Computed values

compound  symmetry  system  theory  result  lab value
tetragonal FeNi3  I4/mmm  -  GGA-PBEsol  density of states within about 0.2 eV of the Fermi level 0.827 states/eV per atom; spin polarisation near the Fermi level -61.65 %; largest spin moment on one atom 2.780 μB  FeNi3 (Pm-3m): ordered moment 3 μB (for Fe, ordered alloy, approximate value, neutron scattering)
TiPdGeSi  Pmn21  -  GGA-PBEsol  density of states within about 0.2 eV of the Fermi level 0.352 states/eV per atom  -
La3Ta2N5O2  I4/mmm  -  r²SCAN  volume 14.3 Å³/atom  -
SnGeSi6  C2  C2 order  GGA-PBEsol  energy relative to the I-4 order -1.473 meV/atom  -